Simulation summary

Q: What does DD-PBE0 on HSE06 geometries give for a Co substitutional on La (Co_La) in A-type La2O3 (charge +2, spin 3, about Cs symmetry, nucleus: La with 7 O at 2.32 to 2.77 Å, 3.38 Å from the atom with the most spin, mean of 2 alike) (remark: hardly checked against measurements for such a metal; a lower, rearranged state exists; the isotropic part lacks core polarization)?
A: The isotropic ¹³⁹La hyperfine coupling a is 5.51 MHz and the axial ¹³⁹La hyperfine coupling b (A∥ = a + 2b) is 1.63 MHz.